Task: estimate the DFT-r2SCAN result for La3Sn intermetallic (Pm-3m) (remark: the magnetic order is undecided).
Answer: net moment 0.2 μB/atom

Task: estimate the DFT-r2SCAN result for the (1 0 -1) surface plane of hafnium ruthenium oxide (Hf7RuO16) (P1) (remark: may be polar).
Answer: surface energy 1.5 J/m2

Task: estimate the r2SCAN, with faces that a learned potential relaxed and DFT didn't result for yttrium cobalt boride (Y2Co5B4) (Fmmm).
Answer: formation energy of a 5 nm particle, from slabs that a learned potential relaxed and DFT didn't -0.233 eV per atom

Task: estimate the band alignment in G0W0 (on r2SCAN's bands) result for the Bi2GeTe4(0001) surface (R-3m).
Answer: ionisation energy by G0W0 5.33 eV, electron affinity by G0W0 4.56 eV, barrier for holes from silicon by G0W0 at the most stable face -0.61 eV, limiting barrier from silicon by G0W0 -0.61 eV and barrier for electrons from silicon by G0W0 at the most stable face 0.06 eV

Task: estimate the DFT-r2SCAN result for ordered Hf0.2Zr0.8N (R-3m).
Answer: volume 12 Å³/atom

Q: What does r2SCAN+U give for PrMoO4 (C2/c) (remark: 4f levels left out)?
A: The computed least direct gap is 1.06 eV.

Q: What does r2SCAN+rVV10 give for Sc2CuAu intermetallic (P4/mmm)?
A: The net moment is 0.0 μB/atom.

Q: What does DFT-r2SCAN give for H in an interstitial position in scheelite-type yttrium orthovanadate?
A: The binding energy of one added H atom is -0.60 eV, the volume that one added H atom takes up is 3.7 Å³ and the change of the cell's net moment with one H atom added is 1 μB.

Q: What does DFT-HSE06 give for Cs2LiPSe4 (Fddd)?
A: The computed band gap is 2.7 eV.

Q: What does DFT-r2SCAN give for V11Ge8 (Pnma)?
A: The density is 7.06 g/cm³, the energy above competing phases is -1 meV/atom, the cohesive energy is 4.73 eV/atom and the states at Fermi level is 0.54 per eV per atom.
Measurements on it find a density of 6.89 g/cm³ (orthorhombic).

Q: What does r2SCAN+rVV10 give for barium metaniobate (Pmma)?
A: The density is 5.53 g/cm³, the energy above competing phases is 38 meV/atom and the cohesive energy is 6.78 eV/atom.
Measurements on BaNb2O6 (orthorhombic) find a density of 5.44 g/cm³ (298 K).

Q: What does DFT-r2SCAN give for W8Cr intermetallic (R-3)?
A: The volume is 15 Å³/atom.

Q: What does DFT-r2SCAN give for the (1 2 1) surface plane of HfVTc intermetallic (Imma)?
A: The surface energy is 2.9 J/m2.

Task: estimate the DFT-r2SCAN result for the (110) surface of K2Mo3O10 (C2/c).
Answer: surface energy 0.2 J/m2

Task: estimate the r2SCAN+rVV10 result for tungsten difluoride dioxide (Pmc2_1).
Answer: net moment 0.0 μB/atom

Task: estimate the DFT-r2SCAN result for Sr3Ag8 (Immm).
Answer: net moment 0.0 μB/atom

Task: estimate the DFT-r2SCAN result for ordered Sr0.5Ca0.5N (C2/m).
Answer: energy of formation -0.8 eV/atom

Q: What does DFT-r2SCAN give for the (001) surface of Sr2Sn (Pnma)?
A: The ionization energy is 2.6 eV.

Task: estimate the DFT-r2SCAN result for Ti7Rh intermetallic (Im-3m).
Answer: volume 16 Å³/atom

Q: What does DFT-PBEsol give for MgHf3Fe8 intermetallic (R3m)?
A: The bulk modulus is 179 GPa.

Q: What does r2SCAN+rVV10 give for the (1 1 0) surface plane of thallium bismuth fluoride (TlBiF4) (P2_1/m)?
A: The surface energy is 0.5 J/m2.

Task: estimate the DFT-r2SCAN result for the (10-14) surface plane of hafnium tantalum carbide (HfTaC2) (R-3m) (remark: on (10−14), N next to Hf, H to C).
Answer: energy of NH3's fragments side by side in r2SCAN -0.36 eV

Task: estimate the r2SCAN+rVV10 result for the (1 0 1) surface plane of lanthanum platinum arsenide (LaPt3As) (P4/nmm).
Answer: surface energy 1.4 J/m2

Q: What does DFT-r2SCAN give for rubidium ozonide (P2_1)?
A: The bulk modulus is 19 GPa.